First-principles data

Crystal  Space group  Theory  Compression modulus [GPa]
B₁₆Mg₇Tm  P6/mmm, no. 191  DFT-PBEsol  156